Calculations on a sheet of 1T-HfS2 (P-3m1) (5 layers) with DFT (LDA) yield an electron affinity of 5.55 eV.